Calculated properties

Formula  Case  Method  Remark  Core-level Cu 2p3/2 binding energy (from the Fermi level, calibrated to one measured line) [eV]  Core-level Cu 2p3/2 binding-energy shift (relative to the substrate's own line) [eV]  Initial-state part of the Cu 2p3/2 shift (relative to the substrate's own line) [eV]  Final-state (screening) part of the Cu 2p3/2 shift (relative to the substrate's own line) [eV]
adsorbate-free Cu (111) facet  surface Cu atom (bonded to 9 Cu, and to N of the adsorbate; 0.1 Å above the adsorbate-free surface's top heavy atom) beside intact adsorbed SiH2(NMe2)2, coverage 1.14 per nm²  r²SCAN ΔSCF on r²SCAN+rVV10 geometries  its lab check passed, but had no case like this  932.58  -0.22  -0.24  0.02